Calculated properties

Within WC, AgAlTeSe (space group I212121) (remark: doubtful: it includes the strain energy of another functional's geometry) is found to have an energy of mixing from AgAlTe2 and AgAlSe2 in the I-42d structure of 15.80 meV/atom.